{"compound": "MnFe2", "space_group": "#69", "system": "-3% isotropic strain within the (001) plane", "method": "MEAM (force field)", "volume per atom [Å^3/atom]": 11.4}
{"compound": "double perovskite Ba2ScNbO6", "method": "r2SCAN0", "calculated VBM–CBM gap [eV]": 5.23}
{"compound": "LiTaO3", "space_group": "#15", "method": "LDA", "remark": "doubtful: it includes the strain energy of another functional's geometry", "E_form [eV per atom]": -2.97, "experiment": "LiTaO3 (hexagonal, R3c): formation enthalpy = -1419.2 kJ/mol (298 K)"}
{"compound": "VNbO4", "space_group": "P-421m", "system": "-2.4% biaxial strain in the (110) plane", "method": "PBEsol", "strain along the (110) plane normal [%]": 0.978}
{"compound": "Ti2Ru4IrAl3", "space_group": "P4mm", "system": "-1.6% biaxial strain in the (001) plane", "method": "RPBE", "calculated VBM–CBM gap [eV]": 0.00}
{"compound": "rammelsbergite (NiAs2)", "system": "+0.8% isotropic strain within the (001) plane", "method": "SCAN", "DOS within ~0.2 eV of EF [states/eV per atom]": 0.382}
{"compound": "LaAl4", "space_group": "#139", "method": "PBEsol", "remark": "without LO-TO splitting", "ω_max(Γ) [cm^-1]": 380}
{"compound": "WMoN2", "space_group": "P-3m1", "method": "PBE", "lattice parameter a [angstrom]": 2.856, "lattice constant c [angstrom]": 5.754, "crystal density [g/cm3]": 12.57, "mean distance to the closest neighbouring atom [angstrom]": 2.186}
{"compound": "La2Sb", "space_group": "#139", "system": "-0.8% isotropic strain within the (001) plane", "method": "r²SCAN", "DOS within ~0.2 eV of EF [states/eV per atom]": 1.182}
{"compound": "Ge3Si11", "space_group": "#44", "system": "uniaxial strain ε = +1.5% along [100]", "method": "r²SCAN", "volume per atom [Å^3/atom]": 20.8}
{"compound": "Sn4Si3C", "space_group": "#156", "method": "GFN1-xTB (tight binding)", "remark": "without LO-TO splitting", "ω_max(Γ) [cm^-1]": 548}
{"compound": "TaWS3Se", "space_group": "#156", "system": "-1% isotropic strain within the (0001) plane", "method": "LDA", "DOS within ~0.2 eV of EF [states/eV per atom]": 0.438}